DFT results

Q: What does r2SCAN+rVV10 give for Ge1 Li2 Se3 (#36)?
A: The smallest splitting between the lowest and next conduction bands near the conduction band minimum is 0.20 eV, the lightest principal electron mass is 0.58 m0, the largest principal value of the conduction-band effective mass tensor is 0.90 m0, the magnitude of the exchange splitting of the conduction band edge is 0.00 eV, the interband spacing to the next-higher band at the electron band edge is 0.42 eV and the minimum VB1–VB2 splitting over states near the VBM is 0.15 eV.